Simulation summary

Crystal; Space group; Theory; Reflectance (450 nm) [%]; Reflectance (550 nm) [%]; Reflectance (633 nm) [%]; Reflectance (650 nm) [%]
B2 thulium antimonide; -; r²SCAN+rVV10; 42; 35; 25; 26
NiSeS; P3m1; r²SCAN+rVV10; 62; 62; 61; 60
Sc2IrAl3; R-3m; r2SCAN meta-GGA; 41; 58; 56; 55
ZnIn2Bi; P4/mmm; r²SCAN+rVV10; 87; 87; 88; 87
Ba2MgGa3; Cm; r2SCAN meta-GGA; 59; 56; 53; 53
CaY2Se3; P-3m1, #164; r2SCAN meta-GGA; 9; 34; 61; 64
Ca2ScPt7As3; I-4m2, #119; r2SCAN meta-GGA; 47; 55; 58; 59
V5Ga2C3; R-3m, #166; r2SCAN meta-GGA; 49; 48; 49; 49
Sc5HfAs6; C2/m, #12; r2SCAN meta-GGA; 41; 42; 40; 40
Nb3AsTe3; P63/m, #176; r2SCAN meta-GGA; 35; 40; 38; 38
TaNiAu; C2/m, #12; r2SCAN meta-GGA; 56; 51; 52; 52
La3Ni4In4; Immm; r2SCAN meta-GGA; 56; 59; 54; 54
TaNi9Al2; P4/mmm, #123; r2SCAN meta-GGA; 58; 62; 67; 68
SrCaPd2; P4/mmm; r2SCAN meta-GGA; 47; 63; 68; 69
VAs (vanadium arsenide); P-6m2, #187; r2SCAN meta-GGA; 45; 55; 49; 49
PbEu2S3; P-3m1, #164; r²SCAN+rVV10; 21; 21; 22; 22
NbRhZn; P-62m, #189; r2SCAN meta-GGA; 53; 58; 59; 59
Rh3PtZn4; P4/mmm, #123; r2SCAN meta-GGA; 52; 54; 53; 53
La2Ni3GaSn4; P-4m2, #115; r2SCAN meta-GGA; 46; 48; 49; 49
Sr2PdZn7; P-4m2, #115; r2SCAN meta-GGA; 62; 75; 76; 77
Zr3CN2; P-3m1; r2SCAN meta-GGA; 15; 43; 78; 81
Cr3AlC2; P63/mmc, #194; r2SCAN meta-GGA; 44; 45; 47; 48
Y2Rh2Ga; C2/c, #15; r2SCAN meta-GGA; 49; 51; 52; 53
Sc4Co3Pt; Pmmm; r2SCAN meta-GGA; 49; 44; 48; 48
SrAgAuZn2; Imm2, #44; r2SCAN meta-GGA; 71; 73; 78; 79
Ti6Sn2Si; P-62m, #189; r2SCAN meta-GGA; 51; 45; 48; 52
Co2RuGaC; P4/mmm, #123; r2SCAN meta-GGA; 47; 52; 55; 56
C15 PuPt2; -; r2SCAN meta-GGA; 57; 56; 56; 57
TaSbSe4; C2/m, #12; r²SCAN+rVV10; 33; 35; 42; 43
YCo2AlC; Cmcm, #63; r2SCAN meta-GGA; 47; 50; 52; 52
Sr5YSe6; C2/m; r²SCAN+rVV10; 15; 12; 10; 9
Co3Ru; I4/mmm, #139; r2SCAN meta-GGA; 58; 63; 63; 63